PET-OMat-S (machine-learned potential) run on monoclinic Ru₂Ir (C2/c, #15) finished: formation energy per atom = 0.0 eV atom⁻¹
PBEsol run on tetragonal La₂NiGeO₆ (P4/mmm, #123) finished: formation energy per atom = -2.5 eV atom⁻¹